Computed values

We ran DFT-r2SCAN on BiTlSb [P-6m2, no. 187] and found that its E_form is 0.06 eV atom⁻¹.

We ran r²SCAN+rVV10 on BiSnNa2 [P4/mmm, no. 123] and found that its E_form is -0.29 eV atom⁻¹.

When LaH3 [P6_3cm, no. 185] is calculated with DFT-r2SCAN, the E_form is -0.68 eV atom⁻¹.

When LiN [Immm, no. 71] is calculated with DFT-r2SCAN, the E_form is -0.33 eV atom⁻¹.

We ran r²SCAN+rVV10 on ZnHgAsO4 [C2/m, no. 12] and found that its E_form is -1.25 eV atom⁻¹.

When K2CsAs7P4 [P-1, no. 2] is calculated with r²SCAN+rVV10, the E_form is -0.32 eV atom⁻¹.

We ran DFT-r2SCAN on InSbF6 [R-3, no. 148] and found that its E_form is -2.55 eV atom⁻¹.

When PdAsP [Cc, no. 9] is calculated with r²SCAN+rVV10, the E_form is -0.39 eV atom⁻¹.

When SnMg2O4 [Cmmm, no. 65] is calculated with DFT-r2SCAN, the E_form is -2.39 eV atom⁻¹.

We ran DFT-r2SCAN on hexagonal TiB2 and found that its E_form is -1.11 eV atom⁻¹. In experiments on TiB2 (P6/mmm), the formation enthalpy is -70 kcal/mol (298 K).

When Al2ScN3 [Cmc2_1, no. 36] is calculated with DFT-r2SCAN, the E_form is -1.70 eV atom⁻¹.

When Cu6CsP2 [P4/mmm, no. 123] is calculated with r²SCAN+rVV10, the E_form is -0.18 eV atom⁻¹.

We ran vdW-DF-cx on ordered TeI0.5Cl0.5 [R3m, no. 160] and found that its E_form is -0.24 eV atom⁻¹.

When Ag7Mg8LiSb8 [I-4m2, no. 119] is calculated with LAK, the E_form is -0.18 eV atom⁻¹.

We ran DFT-PBE on BiBa [P6_3/mmc, no. 194] and found that its E_form is -0.89 eV atom⁻¹.

When ZnBeSi2O6 [R-3] is calculated with r²SCAN+rVV10, the E_form is -2.71 eV atom⁻¹.

We ran DFT-r2SCAN on Ba3CaTi4O12 [I4mm] and found that its E_form is -3.40 eV atom⁻¹.

We ran r²SCAN+rVV10 on ZnLiCsSe2 [I-4m2, no. 119] and found that its E_form is -1.28 eV atom⁻¹.

When Ni2TlS3 [R-3m, no. 166] is calculated with r²SCAN+rVV10, the E_form is -0.49 eV atom⁻¹.

When TlSeCl [P2] is calculated with r²SCAN+rVV10, the E_form is -0.78 eV atom⁻¹.

When CuMg2I5 [Cmcm] is calculated with r²SCAN+rVV10, the E_form is -0.93 eV atom⁻¹.

We ran optB86b-vdW on TlHgF [P4mm] and found that its E_form is -1.07 eV atom⁻¹.

We ran DFT-HSE06 on Ta3Rh3ZnSb2 [Imm2] and found that its E_form is -0.60 eV atom⁻¹.

We ran DFT-r2SCAN on PbBaF4 [P4/mmm, no. 123] and found that its E_form is -3.36 eV atom⁻¹.